First-principles data

HSEsol gives the (11-20) surface of GaAl3BAs5 (space group R3m) (3.9 Å film) an E_vac − E_VBM of 5.91 eV.

HSE06 hybrid DFT predicts that the (010) surface of orthorhombic BaCaSi (space group Pnma) (5.0 Å film) has an E_vac − E_VBM of 2.31 eV.

HSE12s gives the (010) surface of monoclinic Ca5MgS6 (space group C2/m) (5.9 Å film) an E_vac − E_VBM of 4.51 eV.

optPBE-vdW gives the (100) surface of AgSbS2 (space group Pnma) (6.2 Å film) an E_vac − E_VBM of 5.63 eV.

GGA-PBEsol gives the (010) surface of monoclinic Ga2AlAsSe3 (space group Cm) (5.8 Å film) (remark: doubtful: the cell's symmetry or starting geometry may have kept it from a lower structure) an E_vac − E_VBM of 4.94 eV.

v2-sregTM gives the (11-20) surface of rhombohedral SrZrPI (space group R3m) (8.1 Å film) an E_vac − E_VBM of 2.42 eV.

GGA-PBEsol gives the (100) surface of orthorhombic SrSeO3 (space group Pnma) (12.5 Å film) an E_vac − E_VBM of 5.63 eV.

HISS+SOC predicts that the (001) surface of BaMgO2 (space group Pnma) (12.0 Å film) has an E_vac − E_VBM of 6.24 eV.

rVV10 gives a sheet of UB2O6 (space group C2) (1 layer) an E_vac − E_VBM of 8.13 eV.

r2SCAN meta-GGA gives the (11-20) surface of wurtzite CdO (space group P6_3mc) (7.2 Å film) an E_vac − E_VBM of 6.14 eV.

vdW-DF3-opt1 gives a 2D slab of Cu2MoSe4 an E_vac − E_VBM of 5.34 eV.

DFT-LDA predicts that a 2D slab of monoclinic AlPS4 (space group C2/m) (1 layer) has an E_vac − E_VBM of 6.37 eV.